- Si: silicon with 1 B and 1 P added, and 4 Si removed, structure 2d03fe: PBEsol ΔE vs. initial structure 0.56 eV